Calculated properties

Within DD-r²SCAN, the v(Hf)-v(O) complex in monoclinic hafnium oxide (No. 14) (O site with Hf coordination number 3 and average bond distance 2.08 Å, supercell moment 0 μB for charge 0, 1 μB for charge -1, metastable atomic arrangement for charge 0) (remark: one charge is never the lowest (negative U)) is found to have a (0/-) CTL above the VBM of 2.00 eV and a (0/-) CTL below the CBM of 4.58 eV.
the aqueous oxidation of the Si-Ge bond of SiF3-Ge(GeH3)3 (a cluster model of SiGe) by HO2⁻ (3 further explicit waters, etchant at 1 mol/L, an alternative to the lowest path found, multistep oxidation) was studied in ωB97M-V/C-PCM//B3LYP-D4 (remark: this method missed its lab check; rough, as a constrained structure stands in for a saddle; ωB97M-V's barriers for Ge and SiGe are far above those from measured etch rates), where its Δ‡G at 25 °C (greatest increase from the reactants or any preceding local minimum) equals 61.2 kJ mol⁻¹.
Within r²SCAN on HSE06 geometries, C on Al's site next to Ga on Al's site in alpha-Al2O3 (R-3c) (charge +2, spin 1/2, about C1 symmetry, nucleus: O with 3 Al at 1.86 to 2.02 Å, with the most spin) is found to have a ¹⁷O C_Q of -10.4 MHz and a net unpaired spin inside the atomic Voronoi polyhedron of 0.664 electrons.
Within r2SCAN meta-GGA, Ar interstitial at the 90° Shockley partial dislocation in silicon (No. 227) (Burgers vector 1/6⟨112⟩, line along ⟨110⟩, glide plane (111), core structure: glide set, with the single-period reconstruction, one defect per 15.4 Å of line) (remark: not checked against measurements) is found to have a +1/0 charge-state transition energy in the bulk crystal, away from the dislocation, referenced to the bulk valence band edge of 0.21 eV and a 0/-1 charge-state transition energy in the bulk crystal, away from the dislocation, referenced to the bulk valence band edge of 0.75 eV.
Within r2SCAN meta-GGA, interstitial O near the interface of amorphous HfO2 on amorphous InGa3Zn2O8 (3.1 Å into the amorphous HfO2 from interface 1, bonded to 1 Hf + 2 O at charge +2, bonded to 4 Hf at charge -2) (remark: one site in one model; the defect moves or rebonds away from this site; its depth differs with its charge; the same calculation in HSE06 missed its lab check) is found to have an effective electron correlation energy, U_eff, of the defect in charge state +1 of 0.33 eV.
Within HISS, the B(Si)-C(Si) complex in beta-silicon nitride (total magnetization (μB): 0 for q = -1, 1 for q = -2) (remark: the pair isn't bound at some charges; such barriers missed their lab check, and real ones can be far lower) is found to have a classical e⁻ capture barrier (CCD curve crossing, q_initial = -1) of 0.16 eV.
Within DD-r²SCAN + one-dimensional multiphonon theory with HSE06 coupling, the Ga(Zn)-v(In) complex in IGZO (No. 10) (cation-ordered structure, In site coordinated by 6 O, average distance 2.19 Å, total magnetic moment 1 μB for q = -1 and 0 μB for q = -2) (remark: from an extrapolated curve; such values missed their lab check badly, and real capture can be far faster) is found to have a hole capture cross section by direct multiphonon emission at 300 K for the defect in charge state -2 of 4.1e-15 cm².
Within rev-vdW-DF2, the reaction CF* → C* + F* on Ru(0001) precovered with 3.9 CN per nm² (1.02 nm² cell) (remark: this method missed its lab check on clean surfaces' barriers) is found to have an intrinsic activation energy of the surface step, from the adsorbed reactant of 1.19 eV, an E_a of the reverse step, with the products adsorbed apart as the reference of 1.05 eV and a ΔΔE_TS (covered − clean, each vs. gas phase) of 0.50 eV.
Within HSE06 hybrid DFT, a vacant O site near the interface of orthorhombic-phase HfO₂(100) on amorphous Al₂O₃ (5.9 Å inside o-HfO₂ from interface #1, site with 3 Hf neighbours) (remark: one site in one model) is found to have a total spin magnetic moment (q = +1) of 1 Bohr magnetons, a shortest Hf–Hf internuclear distance across the vacancy with defect charge q = +1 of 3.60 Å and a peak single-atom spin from Hirshfeld population analysis, on Hf, in the +1 charge state of 0.25 Bohr magnetons.
Within r²SCAN+rVV10//rev-vdW-DF2, the reaction ZrHBr3* → ZrBr3* + H* on Al-terminated D023-ZrAl3(110) (remark: this method puts whole depositions too far uphill) is found to have a reaction energy for separately adsorbed reactants and products of 0.59 eV.
The etch step *W + *I → WI(g) (the W is an adatom, and takes I from the terrace) on W(110) with 0.9 I/nm² on the terrace (A = 1.13 nm² per surface cell) was studied in r²SCAN+rVV10 (remark: not checked against measurements; a higher saddle may lie on the way; the open-shell product is less sure; the saddle may be that of another motion), where its largest cumulative energy rise from any state to a later one on the reaction and desorption pathway equals 7.65 eV.
Within transition-state theory on rev-vdW-DF2//r²SCAN+rVV10, the ligand transfer F* + HBr → Br* + HF, which hands Br to a top Al atom (originally bonded to 6 F) on α-AlF3(01-12) at its sixfold site (1.92 nm² cell) (remark: r2SCAN+rVV10 missed its lab check on barriers; a higher saddle may lie on the way; a lower path may exist; the products lie above the transition state) is found to have a log10 of the rate per vacant site in s⁻¹ for barrier crossing from the gas phase, 1 Torr and 150 °C of -3.2, a log10 of the rate per vacant site in s⁻¹ for barrier crossing from the gas phase, 1 Torr and 250 °C of -2.2, a log10 of the rate per vacant site in s⁻¹ for barrier crossing from the gas phase, 1 Torr and 350 °C of -1.5, a log10 k (k in s⁻¹) at 150 °C, starting from the adsorbed state of -1.8, a log10 k (k in s⁻¹) at 250 °C, starting from the adsorbed state of 1.1 and a log10 k (k in s⁻¹) at 350 °C, starting from the adsorbed state of 3.0.
F on O's site in wurtzite BeO (P63mc) (net spin 1 μB at charge 0 and 0 μB at charge -1) was studied in r2SCAN meta-GGA (remark: one charge is never the lowest (negative U); such barriers missed their lab check, and real ones can be far lower), where its classical e⁻ capture barrier (CCD curve crossing, q_initial = 0) equals 0.03 eV, its E_b (Marcus), electron capture, q = 0 equals 0.02 eV and its hole capture barrier from Marcus theory (initial charge state -1) equals 2.06 eV.
Within DD-PBE0 on HSE06 geometries, Bi(Ga) in beta-gallium oxide (No. 12) (q = +1, S = 1/2, 6-fold coordinated Ga site with a mean O–Ga distance of 2.00 Å, approximate Cs symmetry) is found to have a net spin magnetization summed over all Bi sites of 0.22 electrons, a net spin magnetization summed over all Ga sites of 0.02 electrons and a net spin magnetization summed over all O sites of 0.76 electrons.
The Ga(Si)-Mg(Si) complex in α-quartz silica (ground-state structure at each charge state q) was studied in DD-r²SCAN (remark: depends on the cell's size; not checked against measurements), where its pressure coefficient of the (0/-1) charge transition level with respect to the valence band edge equals 139 meV/GPa and its ∂(E_CBM − ε(0/-1))/∂P equals -10 meV/GPa.
Within r²SCAN+rVV10//rev-vdW-DF2, the reaction HCOOH* + Br* → HCOO* + HBr* on the Mo(111) surface (remark: not checked against measurements) is found to have a reaction energy for separately adsorbed reactants and products of 1.60 eV.
An ordered monolayer of the carboxylic acid C5H10O2 (R-COOH → RCOO* + H*, R = butyl, H* on a surface anion) on bare wurtzite ZnO(10-10) (4.47 molecules per nm², 3 per cell) was studied in r²SCAN+rVV10 on rev-vdW-DF2 geometries (remark: this kind of calculation missed its lab check; such changes were mostly too negative), where its vacuum level shift ΔE_vac on coating, excluding band bending equals -0.54 eV.
gaseous GeH(vinyl) (name: hydrido(vinyl)germanium) was studied in binary-encounter-Bethe (BEB) theory on G0W0 levels//ωB97X-D3(BJ) (remark: this method missed its lab check), where its σ_max (total electron-impact ionization) equals 9.80 Å².
Within B3LYP-D4/C-PCM, the aqueous cleavage of the In-O bond of In(OH)₂(H₂O)-OZn(OH)(H₂O)₂ (a cluster model of an oxide of In, Ga, Zn or Sn, such as IGZO or ITO) by HCl (route starting with metal binding of the new group, in 1 M pre-associated etchant with 3 extra explicit solvent waters) (remark: this method missed its lab check; the metal has fewer neighbors than in many solids, so may react far more easily than its film; the metal may hold too few waters; ωB97M-V's barriers on metals are below measured ones; forms with a further bridge, which can be much lower, were left out) is found to have a Gibbs free energy increase at 25 °C between the two points that define the ωB97M-V barrier of 39.1 kJ mol⁻¹.
Within r2SCAN meta-GGA, the As(Si)-v(Si) complex in 4H-silicon carbide (No. 186) (hexagonal and quasi-cubic Si sites, net spin 2 μB at charge +1 and 3 μB at charge 0, metastable configuration at charge +1) (remark: the same atoms are lower as another defect; may be a broken-symmetry spin state; the spin is unsure; this method missed its lab check) is found to have a (+/0) CTL above the VBM of 0.38 eV and a (+/0) CTL below the CBM of 2.23 eV.
an N dangling bond (backed by three Ga) with S in place of the N near the interface of Al2SiO5 on GaN(0001) (1.2 Å into the GaN from interface 2, the N face, (000-1), of GaN against Al2SiO5) was studied in r2SCAN meta-GGA (remark: one site in one model; shallow levels aren't counted), where its defect charge q stable over the whole GaN bandgap equals 0.00 e.
the SiHI₂ adsorbate on the Si termination of TiSi₂(111) (C54 structure) with an existing bromine adlayer of 8.8 atoms nm⁻² (lateral cell area: 1.36 nm²) was studied in rev-vdW-DF2 (remark: the surface itself rearranges; the layer rearranges into a lower form than its reference; an adsorbed state may be short-lived; the layer has a lower arrangement that the search missed; the search may have missed a lower arrangement of the layer; may include a further rebuilding of the surface; the layer is metastable), where its q_ads (Bader) equals -0.04 e, its work function change upon adsorption, ΔΦ equals 0.23 eV and its highest harmonic wavenumber of the adsorbate equals 2148 cm^-1.
Within HSE06 on r²SCAN geometries, an O atom (bonded to 2 Ga and 1 Zn; to 2 Ga and 2 Zn without the defect; 2.70 Å from the defect) at interstitial H (charge -1; as H on metal; nearest metals In at 1.9 Å, Ga at 1.9 Å, Zn at 2.6 Å, Ga at 2.8 Å and Zn at 3.1 Å) in amorphous In-Ga-Zn oxide (In:Ga:Zn = 1:4:1) (remark: such values missed their lab check; a learned potential made the glass; usually not the lowest form at this charge; includes a lasting rearrangement of the glass) is found to have a ¹⁷O quadrupole coupling C_Q (eQV_zz/h) of 5.50 MHz.
Within PBEsol on HSE06 geometries, the Ga(In)-Oᵢ complex in cubic indium oxide (charge +1, spin 1/2, on the In site with 6 O at a mean 2.19 Å, about C1 symmetry, nucleus: O with 1 O at 1.32 Å, 1 Ga at 2.01 Å and 1 In at 2.43 Å, part of the defect and with the most spin) is found to have a ¹⁷O A_iso of -22.1 MHz, a ¹⁷O anisotropic HFCC A_aniso (A∥ = A_iso + 2A_aniso) of -82.3 MHz, a ¹⁷O C_Q of 12.5 MHz and a net unpaired spin inside the atomic Voronoi polyhedron of 0.476 electrons.
gaseous Co(CO)2(NO)(NMe3) (name: dicarbonyl(nitrosyl)(trimethylamine)cobalt) was studied in binary-encounter-Bethe (BEB) theory on G0W0 levels//ωB97X-D3(BJ) (remark: not checked against measurements; spin-contaminated), where its Maxwellian-averaged ionization rate coefficient at an electron temperature of 2 eV equals 8.6e-16 m³/s, its Maxwellian-averaged ionization rate coefficient at an electron temperature of 3 eV equals 5.2e-15 m³/s, its Maxwellian-averaged ionization rate coefficient at an electron temperature of 5 eV equals 3e-14 m³/s and its Maxwellian-averaged ionization rate coefficient at an electron temperature of 10 eV equals 1.5e-13 m³/s.
Within HSE06 hybrid DFT, O on N's site with added H near the interface of pseudomorphic Al0.25Ga0.75N on GaN(0001) (Al₀.₂₅Ga₀.₇₅N/GaN interface 1, gallium-polar (0001) orientation of the GaN, 4.2 Å into the GaN) (remark: one site in one model; shallow levels aren't counted; the passivant doesn't stay bonded at the defect) is found to have an equilibrium trap charge state with the Fermi level at E_v of GaN of 2 e and a q (E_F at GaN CBM) of 0.00 e.
Within DD-r²SCAN, the Be(B)-Hᵢ complex in c-boron nitride (ground-state structure at each charge state q) (remark: the pair may not be bound; not checked against measurements) is found to have a min eig(P_ij), elastic dipole tensor, q = -2, E_F − E_VBM = 0 (positive for expansion) of 15.8 eV, a middle principal elastic dipole moment at charge -2, Fermi level at VBM (sign convention: positive expands the crystal) of 19.4 eV and a P_1 in the -2 charge state for E_F = E_v (elastic dipole principal values ordered P_1 ≥ P_2 ≥ P_3, positive for dilatation of the crystal) of 25.6 eV.
The reaction Sn-O + HF → Sn-F + H-O of one molecule with one Sn-O bond in ZnSnO₃ (amorphous) (lowest located in a site search for this bond type) was studied in r²SCAN on r²SCAN+rVV10 geometries (remark: the same calculation in r2SCAN+rVV10 missed its lab check on reaction energies; a learned potential made the glass; the search is unsure in glasses with a metal; the attacked bond doesn't fully break), where its overall reaction energy from the free gas molecule and guest-free glass to the product (negative if downhill) equals -0.83 eV.
The recoil ejection of MgF4 from the surface of initially bare MgO(100), with O replaced by 2 F at 8.5 per nm² (kick along the outward normal to the group MgF4 as a whole with ligands that it shared with its neighbours, which has 1 Mg-O and 6 F-Mg bonds to the surface and whose Mg is outermost, 1.41 nm² cell at 0 K) was studied in r²SCAN+rVV10 on r²SCAN geometries (remark: not checked against measurements; may be of another electronic state than r2SCAN's), where its energy cost of removing a neutral MgF₄ group with both fragment and surface held rigid equals 18.91 eV.
Within HISS, v(W) in 2H-tungsten diselenide (total magnetic moment 2 μB for q = 0 and 3 μB for q = -1, metastable configuration at q = 0) (remark: the spin is unsure; the carrier changes its orbital on the way; from an extrapolated curve; such barriers missed their lab check, and real ones can be far lower) is found to have a classical h⁺ capture barrier (CCD curve crossing, q_initial = -1) of 0.57 eV.
Within r²SCAN-D4/SMD//B3LYP-D4 with 12 explicit outer waters, the aqueous equilibrium [As(C4H4O6)(OH)] ⇌ [As(C4H3O6)(OH)]⁻ + H⁺ (ligand, in any protonation state: L-tartrate) (remark: the same calculation in ωB97M-V/SMD missed its lab check; the method's mean absolute error on like measurements is 2.6 log units) is found to have a dissociation constant (pKa, 25 °C) of 3.8.
Cr(Ga) in hexagonal gallium nitride (charge q = 0, 2S = 3, direction-averaged) was studied in HSE06 (partly with r²SCAN force constants) + T-matrix and Boltzmann transport (remark: the same calculation in r2SCAN missed its lab check; leaves out scattering by the defect's spin or reorientation; from a small supercell, whose images affect the defect strongly; the force constants are rough), where its critical defect density n_c for a 10% loss of lattice thermal conductivity (LTC) at 300 K equals 9.3e+18 per cm³ and its critical defect density n_c for a 50% loss of lattice thermal conductivity (LTC) at 300 K equals 1.3e+20 per cm³.